- a shorted capacitor of tetragonal (P4mm) PbZr0.5Ti0.5O3 (001) between Au(001) electrodes, 17 cation planes thick, ending in PbO, ordered alloy, fcc Au strained to fit the film, abrupt single-domain model, planes counted from the interface that the polarization points away from: r2SCAN+rVV10 (remark: not checked against measurements) average cation charge from Bader analysis in cation layer 7 1.40 e, average cation charge from Bader analysis in cation layer 8 2.47 e, average cation charge from Bader analysis in cation layer 9 1.40 e, average cation charge from Bader analysis in cation layer 10 2.47 e, average cation charge from Bader analysis in cation layer 11 1.40 e, average cation charge from Bader analysis in cation layer 12 2.47 e